DFT results

r2SCAN meta-GGA gives Zr2Ni2Pd2InAl (P-4m2) a permittivity at 633 nm (ε1) of 5.8 and a permittivity at 633 nm (ε2) of 14.
r2SCAN+U+rVV10 predicts that BiCl₈Mn₂Na (P2/m, no. 10) has a sizes of spin moments (with spin-orbit coupling, Mn) of 4.47 μB.
r2SCAN meta-GGA gives AsO₂Rb (Pbcm, no. 57) a hole mass (along a) of 3.5 m_e, a hole mass (along c) of 5.9 m_e and a hole mass (along b) of 8.0 m_e.
r2SCAN meta-GGA gives Au₅InLa (I4̄m2, no. 119) a wavelength (dip in reflectance) of 740 nm and a reflectance (dip in reflectance) of 57 %.
r2SCAN+rVV10 shifted to the HSE06 gap predicts that H₈MoN₂O₄ (C2/m, no. 12) has a refractive index at long wavelengths of 1.75, an electronic permittivity of 3.05, a refractive index at 589 nm of 1.78, a birefringence at long wavelengths of 0.020, a birefringence at 589 nm of 0.020 and a Abbe number of 36.
r2SCAN shifted to the HSE06 gap predicts that M'-fergusonite ErO₄Ta has a refractive index at 589 nm (at 15° from c) of 2.02, a refractive index at 589 nm (along b) of 2.05 and a refractive index at 589 nm (at 21° from a) of 2.14.
r2SCAN meta-GGA predicts that Ca₂Cu₄Ga₂La (C2/m, no. 12) has an interband ε2 (0.5 eV) of 84, an interband ε2 (0.75 eV) of 49, an interband ε2 (1 eV) of 35, an interband ε2 (1.25 eV) of 26, an interband ε2 (1.5 eV) of 24 and an interband ε2 (2 eV) of 12.
r2SCAN meta-GGA predicts that K2PoTeO6 (Fm-3m) has an energy above hull of 0.0 meV/atom, a cohesive energy of 3.74 eV/atom, a density of 6.00 g/cm³ and a formation energy with spin-orbit coupling of -1.337 eV/atom.